We ran rVV10 on a 2D form of PoSbBr (P3m1) (1 ML) and found that its mean electron mass is 0.13 electron masses. When Os4SiGe3 (R3) is calculated with evGW0@PBEsol, the median energy of the optical transitions is 3.434 eV.